{"formula": "Ca6Ge2O", "sg": "Fm-3m", "xc": "r²SCAN", "cell volume per atom [Å3/atom]": 24.4}
{"formula": "rhombohedral gold calcium antimonide Au4CaSb2", "sg": "#166", "xc": "LDA", "cell volume per atom [Å3/atom]": 20.9}
{"formula": "orthorhombic copper tin telluride Cu2SnTe3", "sg": "#44", "xc": "PET-OMAD-S (machine-learned potential)", "cell volume per atom [Å3/atom]": 28.1}
{"formula": "tetragonal B3P2Sb", "sg": "#115", "xc": "PET-MAD-S 1.6 (machine-learned potential)", "cell volume per atom [Å3/atom]": 13.6}
{"formula": "NaAgZnSnS4", "sg": "I-4", "xc": "mBEEF", "cell volume per atom [Å3/atom]": 24.1}
{"formula": "tetragonal Pb4HgTeSe4", "sg": "#87", "xc": "r²SCAN", "cell volume per atom [Å3/atom]": 29.4}
{"formula": "orthorhombic lanthanum copper silicide La2CuSi", "sg": "#38", "xc": "PBEsol+D3(BJ)", "cell volume per atom [Å3/atom]": 22.7}
{"formula": "monoclinic SnHf2S2Se4", "sg": "#5", "xc": "rVV10", "cell volume per atom [Å3/atom]": 25.5}
{"formula": "Ti6Nb2VZn3", "sg": "Cmmm", "case": "-2.4% biaxial strain in the (001) plane", "xc": "r²SCAN", "cell volume per atom [Å3/atom]": 15.8}
{"formula": "triclinic CuGeF6", "sg": "#2", "case": "-1.5% equibiaxial strain in (001)", "xc": "SevenNet-0 (machine-learned potential)", "cell volume per atom [Å3/atom]": 12.4}
{"formula": "trigonal zirconium vanadium niobium nitride ZrVNbN3", "sg": "#156", "xc": "HSE12s", "cell volume per atom [Å3/atom]": 10.3}
{"formula": "monoclinic intermetallic VAu5", "sg": "#10", "xc": "HSEsol", "cell volume per atom [Å3/atom]": 16.8}
{"formula": "tetragonal lithium yttrium telluride LiYTe2", "sg": "#123", "xc": "PET-MAD-S 1.6 (machine-learned potential)", "cell volume per atom [Å3/atom]": 28.8}
{"formula": "Cs2CaBr2I2", "sg": "I4/mmm", "xc": "r²SCAN", "cell volume per atom [Å3/atom]": 44.9}
{"formula": "orthorhombic Sr5Se4Te", "sg": "#71", "case": "uniaxial strain ∥ [001]: +2.4%", "xc": "optB88-vdW", "cell volume per atom [Å3/atom]": 32.4}
{"formula": "Ga3AlPAs3", "sg": "Amm2", "xc": "PBEsol", "cell volume per atom [Å3/atom]": 22.0}